Task: estimate the r²SCAN+rVV10 result for one triplet O2 molecule in amorphous HfO2 (at one cell's bottleneck, in a ring of 4 Hf and 4 O atoms, centred 1.73 Å from the nearest atom of the undisturbed glass, closest contact O to O 2.17 Å, at the transition state) (remark: a learned potential made the glass; bonds of the glass change; the search can miss sites where the gas takes an electron or reacts; for the intact gas, which may also react with the glass; the gas is partly an ion, which semilocal DFT favours; some of the gas's spin passes to the glass; a lower path may be missing; the top is approximate, as no saddle converged).
Answer: rigid-host harmonic ω_max of the guest 1130 1/cm, guest harm. vib. freq. (2nd highest, glass fixed) 390 1/cm, harmonic vibrational frequency of the guest's 3rd highest mode with the glass atoms frozen 370 1/cm, 4th highest harmonic frequency of the guest (host atoms fixed) 330 1/cm and 5th highest harmonic frequency of the guest (host atoms fixed) 280 1/cm

Q: What does r²SCAN+rVV10//rev-vdW-DF2 give for MoO2I2* → MoO2I* + I* on Mo(321) precovered with 7.2 CH3/nm² (1.11 nm² surface supercell) (remark: the same calculation in rev-vdW-DF2 missed its lab check on clean surfaces' barriers; the layer rearranges into a higher form than its reference, and a lower one may exist; the search may have missed a lower arrangement of the layer; no saddle, and the path may rise further)?
A: The forward barrier on the proposed reaction coordinate, measured from the adsorbed reactant is 0.60 eV and the E_max(proposed path) − E(gas-phase reactant) is -3.62 eV.

Task: estimate the r²SCAN result for HfN in Fm-3m (in shear on (111) along [11-2], other stresses relaxed) (remark: past the first instability in r2SCAN).
Answer: true shear stress τ at γ = 49% 41.7 GPa

Task: estimate the HISS + one-dimensional multiphonon theory with HSE06 coupling result for the C_Al defect in α-Al2O3 in R-3c, #167 (μ_tot(q = 0) = 1 μB, μ_tot(q = -1) = 0 μB) (remark: it has rearranged away from the named sites; depends on where the coupling is taken; such values missed their lab check badly, and real capture can be far faster).
Answer: electron capture cross-section σ_n at 300 K via direct multiphonon emission, defect charge q = 0 before capture 3.2e-15 cm²

Task: estimate the r²SCAN on r²SCAN+rVV10 geometries result for an F atom (bonded to Ta of the surface; one of 4 alike) of reacted SF4 (split into S (on Ta) and 4 × F (on Ta)) on bare cubic TaN(100), distorted (coverage 0.65 per nm²) (remark: the thin slab distorts; the surface is metastable, as it has a lower form; other products may be lower).
Answer: ground-state Bader charge of F -0.67 e, final-state Bader charge of F, including the core-hole charge 0.00 e, Bader electrons gained by the adsorbate upon core-hole creation (overestimates the charge transfer) 0.42 and spread of the F 1s initial-state shifts across like atoms (highest minus lowest) 0.16 eV

Task: estimate the RPBE on r²SCAN geometries result for the Au_Mo defect in MoN in Pnma, #62 (Δμ_i ≤ 0 and vacancy E_f ≥ 0 as the only bounds on the rich limits, no limits from other compounds) (remark: not checked against measurements; the perfect host can distort, which makes this less sure).
Answer: defect formation energy of dissolved Au, Mo-rich chemical potentials, bulk Au reference 4.60 eV and defect formation energy of dissolved Au, N-rich chemical potentials, bulk Au reference 4.16 eV

Task: estimate the RPBE//rev-vdW-DF2 result for SiHI2 on Si-terminated tetragonal MoSi2(112) with 2.4 (CH3)3CN nm⁻² preadsorbed (1.65 nm² surface supercell) (remark: the same calculation in rev-vdW-DF2 missed its lab check on clean surfaces; an adsorbed state may be short-lived; the clean surface's cell may differ in width).
Answer: shift in adsorption energy vs. the clean surface (positive if weaker) 1.34 eV

Task: estimate the RPBE on rescaled rev-vdW-DF2 geometries result for substitutional H on one Al site 4.0 Å below the Al-terminated Al3Ti(110) surface (H displaced to one side of the vacant site, energy includes forming the vacancy) (remark: the same calculation in rev-vdW-DF2 missed its lab check on pure metals).
Answer: energy to substitute H for Al, with H from ½ H2(g) and Al returned to Al(s) 2.04 eV